| formula | symmetry | system | method | remark | result |
|---|---|---|---|---|---|
| amorphous Al2O3 bearing 7.2 fluorine atoms per square nanometer | - | F atom (bonded to Al of the surface) of intact adsorbed ClF3, surface concentration Γ = 0.90 nm⁻² | r2SCAN on r2SCAN+rVV10 geometries | one small patch, and a learned potential made the glass; the surface is metastable, as it has a lower form; partly dissociated, with a bond stretched by over 18%; a bond of the surface opens | ground-state partial charge on F from Bader analysis -0.71 e; Bader charge of F with the core hole (hole charge included) 0.00 e; ΔN_Bader of the adsorbate (core-hole state minus ground state, overestimates charge transfer) 0.17 |
| amorphous HfO2 with 6.7 OH per nm² | - | F atom (bonded to C; one of 2 alike) of intact adsorbed CHF3, coverage 0.84 per nm² | r2SCAN on r2SCAN+rVV10 geometries | one small patch, and a learned potential made the glass | ground-state partial charge on F from Bader analysis -0.67 e; Bader charge of F with the core hole (hole charge included) 0.08 e; ΔN_Bader of the adsorbate (core-hole state minus ground state, overestimates charge transfer) 0.08 |
| p(2×2) asymmetric-dimer reconstruction of clean Si(100) | - | F atom (in F3Si; bonded to Si; one of 3 alike) of reacted SiF4 (split into F3Si (on Si) and F (on Si)), surface concentration Γ = 0.85 nm⁻² | r2SCAN on r2SCAN+rVV10 geometries | other products may be lower | ground-state partial charge on F from Bader analysis -0.83 e; Bader charge of F with the core hole (hole charge included) -0.01 e; ΔN_Bader of the adsorbate (core-hole state minus ground state, overestimates charge transfer) 0.38; peak-to-peak variation of the initial-state fluorine 1s shift among like atoms 0.12 eV |
| α-cristobalite SiO2(101) surface with 4.9 single silanol groups per nm² | - | F atom (bonded to W; accepting an H bond from O; one of 4 alike) of intact adsorbed WOF4, surface concentration Γ = 0.61 nm⁻² | r2SCAN on r2SCAN+rVV10 geometries | - | ground-state partial charge on F from Bader analysis -0.65 e; Bader charge of F with the core hole (hole charge included) 0.04 e; ΔN_Bader of the adsorbate (core-hole state minus ground state, overestimates charge transfer) 0.07; peak-to-peak variation of the initial-state fluorine 1s shift among like atoms 0.05 eV |
| RuAl | Pm-3m | F trapped at a vacancy of Ru, F next to 2 Al and 2 Ru | DFT-r2SCAN | - | Bader charge on F -0.93 e; fluorine atomic volume V from Bader partitioning 10.5 Å3 |
| bare a-InGaZnO4 surface | - | F atom (bonded to C; F-C 1.33 Å; one of 3 alike) of intact adsorbed hexafluoroacetylacetone (enol), surface concentration Γ = 0.86 nm⁻² | r2SCAN on r2SCAN+rVV10 geometries | one small patch, and a learned potential made the glass; at best metastable, as a reacted form is lower; a bond of the surface opens | ground-state partial charge on F from Bader analysis -0.66 e; Bader charge of F with the core hole (hole charge included) 0.07 e; ΔN_Bader of the adsorbate (core-hole state minus ground state, overestimates charge transfer) 0.13; peak-to-peak variation of the initial-state fluorine 1s shift among like atoms 0.25 eV |
| bare Ru(0001) | - | F atom (bonded to W, and to Ru of the surface; F-W 1.99 Å, F-surface Ru 2.25 Å; one of 3 alike) of intact adsorbed WF6, coverage 0.99 per nm² | r2SCAN on r2SCAN+rVV10 geometries | - | ground-state partial charge on F from Bader analysis -0.66 e; Bader charge of F with the core hole (hole charge included) -0.03 e; ΔN_Bader of the adsorbate (core-hole state minus ground state, overestimates charge transfer) 0.59; peak-to-peak variation of the initial-state fluorine 1s shift among like atoms 0.57 eV |
| clean (001)-oriented C54 TiSi2 surface | - | F atom (bonded to Ti of the surface) of reacted octafluorocyclobutane (split into F (on Ti), C4F5 (on Ti) and 2 × F (on Si and Ti)), surface concentration Γ = 0.64 nm⁻² | r2SCAN on r2SCAN+rVV10 geometries | the thin slab distorts; the surface is metastable, as it has a lower form; other products may be lower | ground-state partial charge on F from Bader analysis -0.66 e; Bader charge of F with the core hole (hole charge included) 0.00 e; ΔN_Bader of the adsorbate (core-hole state minus ground state, overestimates charge transfer) 0.39 |
| F-terminated bixbyite In2O3(111) (10.1 F nm⁻²) | - | surface F atom (bonded to In; level with the surface's top heavy atom) | r2SCAN on r2SCAN+rVV10 geometries | one of several forms of this termination | ground-state partial charge on F from Bader analysis -0.72 e; Bader charge of F with the core hole (hole charge included) 0.02 e |
| clean Cu(111) | - | F atom (bonded to I, and to Cu of the surface; F-I 2.01 Å, F-surface Cu 2.27 Å; one of 2 alike) of intact adsorbed IF5, surface concentration Γ = 1.14 nm⁻² | r2SCAN on r2SCAN+rVV10 geometries | partly dissociated, with a bond stretched by over 18% | ground-state partial charge on F from Bader analysis -0.66 e; Bader charge of F with the core hole (hole charge included) -0.04 e; ΔN_Bader of the adsorbate (core-hole state minus ground state, overestimates charge transfer) 0.68 |
| (111) face of TiN with a full O adlayer, one-third H-capped, occupying the positions of the missing next N layer | - | F atom (bonded to Ti of the surface; one of 2 alike) of reacted XeF2 (split into Xe (with no bond to the surface) and 2 × F (on Ti)), surface concentration Γ = 1.08 nm⁻² | r2SCAN on r2SCAN+rVV10 geometries | an idealized termination; other products may be lower | ground-state partial charge on F from Bader analysis -0.66 e; Bader charge of F with the core hole (hole charge included) 0.01 e; ΔN_Bader of the adsorbate (core-hole state minus ground state, overestimates charge transfer) 0.36; peak-to-peak variation of the initial-state fluorine 1s shift among like atoms 0.10 eV |
| NH2- and NH-covered beta-phase Si3N4(0001) (6.0 and 6.0 per nm², respectively) | - | F atom (in F5W; bonded to W; F-W 1.90 Å; one of 4 alike) of the adsorbed product of the step N-H* + WF6 → N-WF5* + HF, surface concentration Γ = 0.67 nm⁻² | r2SCAN on r2SCAN+rVV10 geometries | the product may have lower forms | ground-state partial charge on F from Bader analysis -0.67 e; Bader charge of F with the core hole (hole charge included) 0.03 e; ΔN_Bader of the adsorbate (core-hole state minus ground state, overestimates charge transfer) 0.23; peak-to-peak variation of the initial-state fluorine 1s shift among like atoms 0.23 eV |
| Mo(110)-(2×1) with 0.5 ML of O in threefold hollow sites | - | F atom (bonded to Mo; F-Mo 1.86 Å) of intact adsorbed MoF6, surface concentration Γ = 0.89 nm⁻² | r2SCAN on r2SCAN+rVV10 geometries | partly dissociated, with a bond stretched by over 18%; at best metastable, as a reacted form is lower; a bond of the surface opens | ground-state partial charge on F from Bader analysis -0.59 e; Bader charge of F with the core hole (hole charge included) 0.03 e; ΔN_Bader of the adsorbate (core-hole state minus ground state, overestimates charge transfer) 0.76 |